compound	case	method	mean 2D Young's modulus [N/m]
SnSeTe	sheet	SevenNet-l3i5 (machine-learned potential)	19.79
Ta2CTe2	isolated sheet	PET-MAD-S 1.6 (machine-learned potential)	111.2
VOBr (vanadium(III) oxybromide)	isolated sheet	SevenNet-0 (machine-learned potential)	85.24
SnS2 (tin(IV) sulfide)	isolated sheet	LDA	72.81
PtTe2 (platinum ditelluride)	isolated sheet	PET-OMAD-S (machine-learned potential)	44.85
PbSe	sheet	GFN1-xTB (tight binding)	68.02
GeSSe	isolated sheet	PET-OMat-S (machine-learned potential)	59.46
SnBi2Te4	isolated sheet	PBEsol	72.00
BN (boron nitride)	isolated sheet	PET-OMat-S (machine-learned potential)	270.9
Zr2N2ClBr	sheet	PBE	123.1
InGaS2	isolated sheet	LDA	68.59
Sb2Se3 (antimony triselenide)	isolated sheet	PW91	65.65